Crystal & Space group & Case & Functional & Remark & Result \\
\hline
CdZnS$_2$(11-20) slab & P3m1, trigonal & 7.9-Å-thick slab & r²SCAN & - & surface energy γ 0.38 J m⁻² \\
wurtzite AlN & P6$_3$mc, hexagonal & oxygen-on-nitrogen substitution (ON), 2.78% O doping & GGA-PBEsol & - & unit-cell parameter a 3.118 angstrom; unit-cell edge length c 4.998 angstrom; average nearest-neighbor distance at the 4-coordinate dopant site 1.952 angstrom; ΔV/V (per-atom volumes) 0.582 % \\
rock-salt TiN & Fm-3m, cubic & niobium-on-titanium substitution (NbTi), 1-in-16 replacement & LDA & doubtful: it includes the strain energy of another functional's geometry & substitution energy E$_{sub}$ 1.56 eV \\
In$_2$SeS & P-3m1, trigonal & - & PBE+D3 & - & hole conductivity effective mass (directional harmonic mean) 0.188 m_e \\